| Formula | Symmetry | System | Functional | Remark | Substitution energy [eV] |
|---|---|---|---|---|---|
| CaTi2O4 | Cmcm, orthorhombic | magnesium replacing calcium, 1 out of 6 | r2SCAN+SOC | doubtful: it includes the strain energy of another functional's geometry | 1.5 |